Computed values

crystal & symmetry & case & method & remark & log₁₀ of the oxygen self-diffusion coefficient (or its upper limit) from molecular dynamics with a universal machine-learning potential at 1200 K with 2% of O sites vacant [cm²/s] & log σ_ion (or upper bound) for O from uMLIP MD at T = 1200 K and 2% O-site vacancy concentration [S/cm] \\
\hline
tetragonal Ba₃SiO₅ & I4/mcm, no. 140 & element: O, temperature: 1200, vacancies: 2 & PET-MAD, by classical dynamics & an upper limit & -8.07 & -2.79 \\